Crystal & System & Theory & Remark & Formation energy at the electrode's Fermi level (against H2 molecules) [eV] \\
\hline
H interstitial in an electrode/dielectric/electrode stack of amorphous HfO$_{2}$ between TiN(001) & 8.6 Å from the electrode's outer plane at interface 1, in the amorphous HfO2, 8.6×10¹³ per cm² & LAK & one site in one model; only one void was searched; not checked against measurements & 0.55 \\